amorphous Ga2O3, Ga atom (neighbours O at 1.82, 1.90, 1.92 and 1.96 Å; H at 1.75 Å; nearest metal Ga at 2.86 Å; 1.75 Å from the defect) at interstitial H (charge 0; as H on metal; nearest metals Ga at 1.8 Å, Ga at 2.2 Å, Ga at 2.6 Å, Ga at 2.8 Å and Ga at 3.4 Å) / HSE06 on r²SCAN geometries (remark: a learned potential made the glass; this method's Ga and In couplings were 30 to 70% too small in two measured radicals; the isotropic part lacks core polarization; this form is never the stable one in HSE06) / ⁶⁹Ga isotropic hyperfine coupling constant -225 MHz / ⁶⁹Ga principal hyperfine coupling (smallest in magnitude) -181 MHz / ⁶⁹Ga hyperfine tensor eigenvalue of second-largest magnitude -245 MHz / principal value of A(⁶⁹Ga) with the largest magnitude -249 MHz
amorphous InGaZnO4 cooled from the melt at 3 K/ps, Ga atom (neighbours O at 1.84, 1.84 and 2.02 Å; nearest metal Zn at 2.78 Å; 2.04 Å from the defect) with the most spin in its sphere at an O vacancy (charge +1; the missing O was bonded to 1 In, 1 Ga and 2 Zn; nearest metals Zn at 1.9 Å, Ga at 2.0 Å, In at 2.5 Å, Zn at 2.9 Å and Ga at 3.7 Å) / LAK on r²SCAN geometries (remark: not checked against measurements; a learned potential made the glass; the isotropic part lacks core polarization; this form is never the stable one in HSE06) / ⁶⁹Ga isotropic hyperfine coupling constant 3176 MHz / ⁶⁹Ga principal hyperfine coupling (smallest in magnitude) 3097 MHz / ⁶⁹Ga hyperfine tensor eigenvalue of second-largest magnitude 3099 MHz / principal value of A(⁶⁹Ga) with the largest magnitude 3333 MHz